compound & space group & case & theory & remark & result \\
\hline
triclinic ordered AgIn0.5Al0.5S0.5Se1.5 & P1 & - & PET-OMAD-S (machine-learned potential) & - & lowest Γ-point phonon frequency excluding acoustic modes (imaginary reported as negative) 25.10 cm-1 \\
LuNdO2 & R-3m & - & DFT (PBEsol) & - & magnetic moment per atom 0.96 Bohr magnetons per atom \\
orthorhombic CH3Cl3Sn & Pnma & +3.6% shear strain between [001] and [010] & r²SCAN+D3(BJ) & - & effective mass of electrons 0.74 m_0 \\
orthorhombic CuSrO2 & Cmcm & +3.38% shear strain between [001] and [100] & MS1 & - & electronic DOS in a window of about ±0.2 eV centered on the Fermi energy 0.166 states/eV per atom \\
hexagonal MoTaC2 & P-6m2 & - & r2SCAN meta-GGA & - & θ_D from the mean sound velocity 603.7 K \\
orthorhombic BiAsSe & Pnma & - & LDA (VWN) & - & electronic DOS in a window of about ±0.4 eV centered on the Fermi energy 0.121 states/eV per atom \\
2H-ZnS & - & - & Stillinger-Weber (force field) & - & energy relative to the P3m1 phase 0.00 meV/atom \\
cubic Pb3MgSe4 & P-43m & - & DFT (PBEsol) & - & theoretical density 5.630 g/cc; average nearest-neighbor distance ⟨d_NN⟩ 2.730 Å; a 6.571 Å; average distance from the Pb site to its 4 nearest neighbors 2.932 Å \\
trigonal ordered AlP0.5As0.25Sb0.25 & P3m1 & - & DFT (PBEsol) & - & compression modulus 72 GPa \\
MnCoPd2Ni8 & P-1 & +1.6% biaxial strain in the (001) plane & PET-OMat-S (machine-learned potential) & - & total energy per atom referenced to zero strain 5.880 meV/atom; mean biaxial stress (tension positive) 4.883 GPa \\
orthorhombic Pd2Co20FeMn & Amm2 & - & DFT (PBEsol) & doubtful: the cells may be in different spin or electronic states, so their differences needn't come from the stated change & magnetic moment per atom 1.53 Bohr magnetons per atom \\
RbMg4Bi3 & P4/mmm & - & DFT (PBEsol) & - & volume 31.9 Å³ per atom \\
NaBi2S3F & P21/m & - & EV93 & - & effective mass of electrons 0.37 m_0 \\
tetragonal Ga2S2Te & I4_1md & - & r2SCAN meta-GGA & - & calculated E_g (direct) 2.591 eV \\
monoclinic InNaAs & C2/m & - & DFT-LDA & - & calculated band gap 0.00 eV \\
rhombohedral ZrBiLaSrO6 & R3 & - & BLYP & - & heat of formation -2.87 eV/atom \\